First-principles data

When hurlbutite (CaBe2(PO4)2) is calculated with PBEsol ΔSCF, the Stokes shift of Ce(III) luminescence is 0.17 eV.